First-principles data

Si: silicon with 2 B added and 4 Si removed, in charge state −1, structure 4ae538 was studied in r2SCAN, where its energy difference ΔE with respect to the starting configuration equals -0.43 eV.